The N_S defect in monoclinic Rb₃Ac₂BiS₆ (C2/m) (on the 8j site with fractional coordinates 0.23, 0.34, 0.71) was studied in r2SCAN+rVV10 with HSE06 band edges, where its emission linewidth at 300 K for electron capture by the 0 charge state equals 0.48 eV.

Sr2InTaO6 (C2/m) was studied in DFT (r2SCAN), where its shortest Ta–O distance equals 1.98 Å, its shortest In–O distance equals 2.15 Å and its shortest Sr–O distance equals 2.50 Å.

Within DD-RSH-CAM, interstitial F in BaAg2PdF6 (C2/m) (remark: further charges may be stable) is found to have a (0/-) thermodynamic transition level above the valence band edge of 2.02 eV and a (0/-) thermodynamic transition level below the conduction band edge of 4.33 eV.

Within DFT (r2SCAN), the (0001) surface of Zr3ON (R-3) (ending in O over 3 Zr) is found to have a mean in-plane tensile surface stress of 0.5 N/m.